Relaxed structures from a DFT study of a free-standing 1.08 nm thick (001) film of Al3Zr (I4/mmm); D023 structure, 7 atomic layers, both faces Al-terminated and cut 2.14 Å above the next Al/Zr layer

They can include metastable forms, forms that only their symmetry keeps from distorting, and reference structures, such as a clean host or a free molecule. Many lattices were held, and may come from another functional.

A film (8 Al and 2 Zr atoms), relaxed in PBEsol:
10
Lattice="3.998 0 0 0 3.998 0 0 0 23.6" pbc="T T F"
Al 1.999 0 7.607
Al 0 1.999 7.607
Al 1.999 1.999 9.684
Zr 0 0 9.765
Al 1.999 0 11.8
Al 0 1.999 11.8
Zr 0 0 13.835
Al 1.999 1.999 13.916
Al 1.999 0 15.993
Al 0 1.999 15.993

A film (8 Al and 2 Zr atoms), relaxed in r2SCAN:
10
Lattice="3.998 0 0 0 3.998 0 0 0 23.6" pbc="T T F"
Al 1.999 0 7.608
Al 0 1.999 7.608
Al 1.999 1.999 9.682
Zr 0 0 9.756
Al 1.999 0 11.8
Al 0 1.999 11.8
Zr 0 0 13.844
Al 1.999 1.999 13.918
Al 1.999 0 15.992
Al 0 1.999 15.992
